First-principles data

According to optB88-vdW on rev-vdW-DF2 geometries, an ordered monolayer of the carboxylic acid C12H25NO2 (R-COOH → RCOO* + ½ H2, R = 11-aminoundecyl) on pristine Co(0001) (molecules packed at 5.44 per nm², 2 to a cell) (remark: not checked against measurements; noisy by about 0.05 eV) has a WF of the uncoated surface of 5.24 eV. At the optB88-vdW on rev-vdW-DF2 geometries level, an ordered monolayer of the alkyne C8H6 (R-C≡CH → RCC* + ½ H2, R = phenyl) on bare RuAl(110) (3.19 molecules per nm², 2 per cell) (remark: not checked against measurements; r2SCAN+rVV10's magnetism here may be an artefact; noisy by about 0.05 eV) shows a WF of the uncoated surface of 4.92 eV. According to rev-vdW-DF2, an ordered monolayer of the phosphonic acid C12H11O3P (R-PO(OH)2 → RPO3H* + ½ H2, R = biphenyl-4-yl) on pristine Ir(111) (molecules packed at 5.24 per nm², 2 to a cell) (remark: not checked against measurements) has a WF of the uncoated surface of 5.78 eV. At the optB88-vdW on rev-vdW-DF2 geometries level, an ordered monolayer of the alcohol C8H18O (R-OH → RO* + ½ H2, R = octyl) on pristine Ni(111) (molecules packed at 3.85 per nm², 1 to a cell) (remark: not checked against measurements; noisy by about 0.05 eV) shows a WF of the uncoated surface of 5.39 eV. At the optB88-vdW on rev-vdW-DF2 geometries level, an ordered monolayer of the amine C12H27N (R-NH2 → RNH2*, R = dodecyl) on pristine ZrN(100) (molecules packed at 4.77 per nm², 1 to a cell) (remark: not checked against measurements; noisy by about 0.05 eV) shows a WF of the uncoated surface of 2.71 eV. At the optB88-vdW on rev-vdW-DF2 geometries level, an ordered monolayer of the alcohol C18H38O (R-OH → RO* + ½ H2, R = octadecyl) on pristine Al(111) (molecules packed at 4.84 per nm², 1 to a cell) (remark: not checked against measurements; noisy by about 0.05 eV) shows a WF of the uncoated surface of 4.26 eV. According to optB88-vdW on rev-vdW-DF2 geometries, an ordered monolayer of the phosphonic acid C7H9O3P (R-PO(OH)2 → RPO3H* + ½ H2, R = benzyl) on pristine Au(111) (molecules packed at 3.43 per nm², 1 to a cell) (remark: not checked against measurements; noisy by about 0.05 eV; without the herringbone reconstruction) has a WF of the uncoated surface of 5.47 eV. According to optB88-vdW on rev-vdW-DF2 geometries, an ordered monolayer of the carboxylic acid C7H6O2 (R-COOH → RCOO* + ½ H2, R = phenyl) on pristine Cu(110) (molecules packed at 3.72 per nm², 1 to a cell) (remark: not checked against measurements; noisy by about 0.05 eV) has a WF of the uncoated surface of 4.75 eV. According to rev-vdW-DF2, an ordered monolayer of the sulfonic acid C6H6O3S (R-SO3H → RSO3* + H*, R = phenyl, H* on a surface anion) on pristine RuO₂(110) (molecules packed at 5.1 per nm², 2 to a cell) (remark: not checked against measurements; r2SCAN+rVV10's magnetism here may be an artefact) has a WF of the uncoated surface of 5.68 eV. At the optB88-vdW on rev-vdW-DF2 geometries level, an ordered monolayer of the carboxylic acid C8H8O2 (R-COOH → RCOO* + ½ H2, R = benzyl) on pristine W(110) (molecules packed at 3.54 per nm², 1 to a cell) (remark: not checked against measurements; noisy by about 0.05 eV) shows a WF of the uncoated surface of 5.06 eV. At the optB88-vdW on rev-vdW-DF2 geometries level, an ordered monolayer of the thiol C11H25NS (R-SH → RS* + ½ H2, R = 11-aminoundecyl) on pristine Rh(111) (molecules packed at 4.6 per nm², 2 to a cell) (remark: not checked against measurements; noisy by about 0.05 eV) shows a WF of the uncoated surface of 5.47 eV. According to optB88-vdW on rev-vdW-DF2 geometries, an ordered monolayer of the alcohol C4H10O (R-OH → RO* + ½ H2, R = butyl) on pristine Mo(110) (molecules packed at 4.09 per nm², 2 to a cell) (remark: not checked against measurements; noisy by about 0.05 eV) has a WF of the uncoated surface of 4.85 eV. According to optB88-vdW on rev-vdW-DF2 geometries, an ordered monolayer of the phosphonic acid C12H24F3O3P (R-PO(OH)2 → RPO3H* + ½ H2, R = 12,12,12-trifluorododecyl) on bare Pt(111) (3.75 molecules per nm², 1 per cell) (remark: not checked against measurements; noisy by about 0.05 eV) has a WF of the uncoated surface of 6.00 eV. According to BEEF-vdW on rev-vdW-DF2 geometries, an ordered monolayer of the phosphonic acid C6H7O3P (R-PO(OH)2 → RPO3H* + ½ H2, R = phenyl) on bare CoSi2(111), ending in a Si-Co-Si trilayer (molecules packed at 4.1 per nm², 2 to a cell) (remark: not checked against measurements) has a WF of the uncoated surface of 5.37 eV. According to r²SCAN+rVV10 on rev-vdW-DF2 geometries, an ordered monolayer of the carboxylic acid C13H10O2 (R-COOH → RCOO* + ½ H2, R = biphenyl-4-yl) on bare Ta(110) (4.35 molecules per nm², 2 per cell) (remark: not checked against measurements) has a WF of the uncoated surface of 5.00 eV. At the optB88-vdW on rev-vdW-DF2 geometries level, an ordered monolayer of the thiol C11H25NS (R-SH → RS* + ½ H2, R = 11-aminoundecyl) on pristine Ag(111) (molecules packed at 4.63 per nm², 1 to a cell) (remark: not checked against measurements; noisy by about 0.05 eV) shows a WF of the uncoated surface of 4.80 eV. According to rev-vdW-DF2, an ordered monolayer of the carboxylic acid C9H18O2 (R-COOH → RCOO* + ½ H2, R = octyl) on clean β-Mo₂N (001) surface (molecules packed at 5.54 per nm², 1 to a cell) (remark: not checked against measurements; r2SCAN+rVV10's magnetism here may be an artefact) has a WF of the uncoated surface of 4.14 eV. At the rev-vdW-DF2 level, an ordered monolayer of the phosphonic acid C18H39O3P (R-PO(OH)2 → RPO3H* + ½ H2, R = octadecyl) on bare θ-TaN(0001), ending in Ta (4.48 molecules per nm², 1 per cell) (remark: not checked against measurements) shows a WF of the uncoated surface of 5.30 eV. At the optB88-vdW on rev-vdW-DF2 geometries level, an ordered monolayer of the sulfonic acid C10H5F17O3S (R-SO3H → RSO3* + ½ H2, R = 1H,1H,2H,2H-perfluorodecyl) on pristine TiN(100) (molecules packed at 3.2 per nm², 2 to a cell) (remark: not checked against measurements; noisy by about 0.05 eV) shows a WF of the uncoated surface of 3.19 eV. At the r²SCAN+rVV10 on rev-vdW-DF2 geometries level, an ordered monolayer of the phosphonic acid C10H6F17O3P (R-PO(OH)2 → RPO3H* + ½ H2, R = 1H,1H,2H,2H-perfluorodecyl) on bare Ti(0001) (3.37 molecules per nm², 1 per cell) (remark: not checked against measurements; r2SCAN+rVV10's magnetism here may be an artefact) shows a WF of the uncoated surface of 4.63 eV. According to optB88-vdW on rev-vdW-DF2 geometries, an ordered monolayer of the carboxylic acid C5H10O2 (R-COOH → RCOO* + ½ H2, R = butyl) on pristine Nb(110) (molecules packed at 4.34 per nm², 1 to a cell) (remark: not checked against measurements; noisy by about 0.05 eV) has a WF of the uncoated surface of 4.71 eV. According to r²SCAN+rVV10 on rev-vdW-DF2 geometries, an ordered monolayer of the amine C8H19N (R-NH2 → RNH2*, R = octyl) on bare (001) face of tetragonal W₂N adopting the β-Mo₂N structure (molecules packed at 3.64 per nm², 2 to a cell) (remark: not checked against measurements) has a WF of the uncoated surface of 3.92 eV. According to optB88-vdW on rev-vdW-DF2 geometries, an ordered monolayer of the carboxylic acid C5H10O2 (R-COOH → RCOO* + ½ H2, R = butyl) on bare Pd(111) (4.36 molecules per nm², 2 per cell) (remark: not checked against measurements; r2SCAN+rVV10's magnetism here may be an artefact; noisy by about 0.05 eV) has a WF of the uncoated surface of 5.57 eV.